Computed values

1. Ta2Pt2AlIn in P-4m2: PBEsol volume per atom 19 Å3/atom
2. Sc₂Ge₃S₃Te₃ in R3m: rVV10 E_f -0.8 eV per atom
3. PtFe₂Mn₃ in P3m1: PBEsol (remark: not the ground state; doubtful) compression modulus 218 GPa
4. ZnSrGe₂O₆ in R-3: HSE06+BSE n_BSE(589 nm) 1.871
5. Al₃GaN₂P₂ in P3m1, (11-20) plane strained biaxially by -0.75%: SCAN calculated energy gap 0.0 eV
6. Sr2PtAuGa12 in I4/mmm, +2% biaxial strain in the (100) plane: r2SCAN volume per atom 20 Å3/atom
7. LiAgCrO4 in I-4, on the lattice of LiAgMoO4: PBEsol+U calculated energy gap 1.7 eV
8. Ni3Cu7 in C2/m: PET-OMat-S (machine-learned potential) minimum optical phonon frequency ω_min at the Γ point (imaginary modes negative) 99.77 cm-1
9. C₂N₄O₄Se₃ in C2/c: DD-r²SCANH calculated energy gap 2.6 eV
10. Zn₃NaKO₄ in Cm: MACE-MPA-0 (machine-learned potential) volume per atom 14 Å3/atom
11. BrI in Cmcm, (001) biaxial strain, ε∥ = -3%, ε⊥ = 0: r²SCAN+D3(BJ) mean biaxial stress (tension positive) -0.720 GPa
12. Al₃Ni in Pmmm, (001) plane strained biaxially by -0.8%: PET-OMAD-S (machine-learned potential) minimum optical phonon frequency ω_min at the Γ point (imaginary modes negative) 116.7 cm-1